Computed values

According to DFT-PBEsol, Nb2W2Mo(110) surface [Fmm2, No. 42] (thickness t = 5.2 Å) has a surface energy of 3.26 J/m2.
According to DFT-r2SCAN, neutral Sn on the Pd site (SnPd) (site 1 of 4) in Pd9AuSn2 [P4/mmm, No. 123] (vs. pure elements, 24 atoms/cell) has a formation energy of -1.49 eV.
At the DFT-HSE06 level, Mo substituting for Ti (site 2 of 2) in D024 TiPd3 [P63/mmc] (1 in 12) (remark: doubtful: it includes the strain energy of another functional's geometry) shows a substitution energy of 3.70 eV.
At the DFT-HSE06 level, ordered Ba1.5Sr1.5SnTe4 [Pm, No. 6] shows a density of 5.106 g/cm³, a mean distance to the nearest neighbour of 3.277 Å, a lattice constant a of 6.810 Å, a lattice constant b of 13.56 Å, a lattice constant c of 6.811 Å and a β of the conventional cell of 91.28 °.
At the DFT-HSE06 level, HfFeGe(001) surface [P4/nmm, No. 129] (thickness t = 6.2 Å) shows an ionization energy of 3.77 eV.
According to DFT-HSE06, TaCu2Al(110) surface [P4/mmm, No. 123] (thickness t = 10.1 Å) has a calculated band gap of 0.00 eV.
According to DFT-r2SCAN, KNaCu2Te2 [P-3m1] has a mean electron effective mass of 0.14 m_e.
According to DFT-HSE06, the (010) surface of AgTl2CrCl6 [C2/m] (10.3 Å film) has a calculated band gap of 3.05 eV.
At the DFT-r2SCAN level, BaSrPt(110) surface [F-43m, No. 216] (thickness t = 21.0 Å) shows a calculated band gap of 0.00 eV.
At the r²SCAN+D4 level, a neutral native O interstitial (O_i) in RbO8 [P4/mmm, No. 123] (36 atoms per supercell) shows a density of states within about 0.4 eV of the Fermi level of 0.602 states/eV per atom.
At the HISS level, Sn on the Si site (SnSi) in ZrSiP2 [Pm, No. 6] (25% Sn-doped) shows a density of states within about 0.4 eV of the Fermi level of 0.039 states/eV per atom.
At the rev-vdW-DF2 level, V7PbAl4C4 [P-6m2, No. 187] (middle impurity pair) (remark: doubtful: it includes the strain energy of another functional's geometry) shows an interaction energy of the pair (negative for attraction) of 0.033 eV.
At the DFT-r2SCAN level, hexagonal YGaO3 [P63cm, No. 185] shows a volume of 12.3 Å³/atom.
At the DFT-r2SCAN level, Zr4CuGa [I422, No. 97] shows a density of states within about 0.4 eV of the Fermi level of 0.968 states/eV per atom.
At the r²SCAN+SOC level, RhPt2B(100) surface [Pmmn, No. 59] (thickness t = 6.9 Å) shows a work function of 4.91 eV.
At the DFT-PBEsol level, Co6AlAgCu6 [Pm, No. 6] shows a density of 8.872 g/cm³, a mean distance to the nearest neighbour of 2.476 Å, a lattice constant a of 4.356 Å, a lattice constant b of 2.563 Å, a lattice constant c of 14.68 Å and a β of the conventional cell of 96.54 °.